monoclinic O8P2SrTh (C2) | r²SCAN | Th 6d PDOS per atom integrated over occupied states: 1.3 | centroid of the occupied Th 6d PDOS (E_VBM = 0): -3.77 eV | Th 5f PDOS per atom integrated over occupied states: 0.6 | centroid of the occupied Th 5f PDOS (E_VBM = 0): -2.35 eV | P 3p PDOS per atom integrated over occupied states: 1.0 | centroid of the occupied P 3p PDOS (E_VBM = 0): -4.75 eV
hexagonal C2Hf4InMg (P-6m2) | r²SCAN | Hf 5d PDOS per atom integrated over occupied states: 3.0 | centre of gravity of the occupied Hf 5d states with respect to the Fermi energy: -2.48 eV | In 5s PDOS per atom integrated over occupied states: 1.1 | centre of gravity of the occupied In 5s states with respect to the Fermi energy: -5.42 eV | In 5p PDOS per atom integrated over occupied states: 2.3 | centre of gravity of the occupied In 5p states with respect to the Fermi energy: -2.58 eV